| Crystal | Case | Theory | Remark | Result |
|---|---|---|---|---|
| cyclo-[C(CHCH3)CHCHCHCH] on Al-terminated Ni2Al3(10-11) | - | RPBE//rev-vdW-DF2 | the same calculation in rev-vdW-DF2 missed its lab check | adsorption energy (negative if bound) -1.55 eV; formation energy (against CH4(g) and H2(g)) 7.48 eV |
| InMe3 adsorbed on AlN(10-10), with one F on each top Al and one H on each top N | coverage 1.08 per nm², intact | RPBE-D3//r²SCAN+rVV10 | not checked against measurements | adsorption energy (negative if bound) -0.61 eV |
| Al(N(CH3)2)3 adsorbed on Al-terminated RuAl(100) precovered with 22.3 Ru per nm² | 1.61 nm² cell | r²SCAN+rVV10//rev-vdW-DF2 | the same calculation in rev-vdW-DF2 missed its lab check on clean surfaces; the program warned about an electronic state; the search may have missed a lower arrangement of the layer | adsorption energy (negative if bound) -4.84 eV; change in adsorption energy from the clean surface (positive if weaker) -1.73 eV |
| GaMe3 adsorbed on bare 4H-SiC(11-20) | coverage 0.93 per nm², intact | RPBE-D3//r²SCAN+rVV10 | the same calculation in r2SCAN+rVV10 missed its lab check; partly dissociated, with a bond stretched by over 18%; at best metastable, as a reacted form is lower in r2SCAN+rVV10 | adsorption energy (negative if bound) -2.13 eV |
| SiHCl3/InP(110) adsorption system with a bare substrate | coverage 0.68 per nm², intact | RPBE-D3//r²SCAN+rVV10 | the same calculation in r2SCAN+rVV10 missed its lab check; at best metastable, as a reacted form is lower in r2SCAN+rVV10 | adsorption energy (negative if bound) -0.36 eV |
| TiBr4 on CH3CH(CH2)CH3-covered, Al-terminated Al3Ti(110) (CH3CH(CH2)CH3 coverage 3.6 nm⁻²) | 1.4 nm² cell | optB88-vdW//rev-vdW-DF2 | the same calculation in rev-vdW-DF2 missed its lab check on clean surfaces; the program warned about an electronic state; an adsorbed state may be short-lived | adsorption energy (negative if bound) -0.91 eV |
| RuCp2 adsorbed on Ru(10-15) precovered with 8.9 CO per nm² | 1.69 nm² cell | optB88-vdW//rev-vdW-DF2 | the same calculation in rev-vdW-DF2 missed its lab check on clean surfaces; an adsorbate's ring lies on the surface, and has nearly left its metal | adsorption energy (negative if bound) -1.62 eV |
| XeF2 adsorbed on fluorinated rutile SnO2(110), with 4.7 terminal F and 4.7 bridging F per nm² | coverage 0.78 per nm², intact | rev-vdW-DF2//r²SCAN+rVV10 | not checked against measurements; depends on the slab's thickness | adsorption energy (negative if bound) -0.33 eV |
| MeOH adsorbed on chlorinated α-Al2O3(0001), with 5.1 terminal Cl and 5.1 bridging OH per nm² | coverage 0.73 per nm², intact | r²SCAN+rVV10 | not checked against measurements | adsorption energy (negative if bound) -1.01 eV |
| SiH3(NMe2) adsorbed on Si(111), with one OH on each top Si atom | coverage 0.87 per nm², intact | r²SCAN+rVV10 | not checked against measurements; an idealized termination | adsorption energy (negative if bound) -0.57 eV |
| Zr(NEtMe)4 adsorbed on bare Si0.5Ge0.5(100), with buckled dimers (p(2×2)) | coverage 0.41 per nm², intact | r²SCAN+rVV10 | this method missed its lab check; partly dissociated, with a bond stretched by over 18%; one random arrangement of the alloy | adsorption energy (negative if bound) -3.91 eV |
| HCHO adsorbed on Rh(111) already carrying 6.0 Cl adatoms per square nanometre | 1.01 nm² cell | r²SCAN+rVV10//rev-vdW-DF2 | the same calculation in rev-vdW-DF2 missed its lab check on clean surfaces; the slab's lower magnetic state isn't used | adsorption energy (negative if bound) -0.83 eV; change in adsorption energy from the clean surface (positive if weaker) 0.56 eV |
| MoO2Cl2 adsorbate on the clean (111) surface of gold | coverage 0.86 per nm², intact | rev-vdW-DF2 | the same calculation in r2SCAN+rVV10 missed its lab check; the real surface's reconstruction is left out | adsorption energy (negative if bound) -0.45 eV |
| Ni(CO)4 on Al/Ni-terminated NiAl(110) with 10.7 preadsorbed H atoms/nm² | 0.94 nm² cell | optB88-vdW//rev-vdW-DF2 | the same calculation in rev-vdW-DF2 missed its lab check on clean surfaces; the layer rearranges into a higher form than its reference, and a lower one may exist | adsorption energy (negative if bound) -0.95 eV; change in adsorption energy from the clean surface (positive if weaker) 0.71 eV |
| CH3 adsorbed on Ir(211) already carrying 12.8 F adatoms per square nanometre | 1.09 nm² cell | optB88-vdW//rev-vdW-DF2 | the same calculation in rev-vdW-DF2 missed its lab check on clean surfaces; the layer rearranges into a higher form than its reference, and a lower one may exist | adsorption energy (negative if bound) -1.94 eV; change in adsorption energy from the clean surface (positive if weaker) 0.66 eV |
| Ni(CH2CHCH2)2 on CH3-covered, Si-terminated NiSi2(111) (CH3 coverage 5.2 nm⁻²) | 1.15 nm² cell | optB88-vdW//rev-vdW-DF2 | the same calculation in rev-vdW-DF2 missed its lab check on clean surfaces | adsorption energy (negative if bound) -1.73 eV; change in adsorption energy from the clean surface (positive if weaker) 1.26 eV |